Simulation summary

tetragonal ZrTi3Co4Si4 [No. 107]; LDA (remark: doubtful: it includes the strain energy of another functional's geometry); energy of mixing from ZrCoSi and TiCoSi in the P4/nmm structure 18.94 meV/atom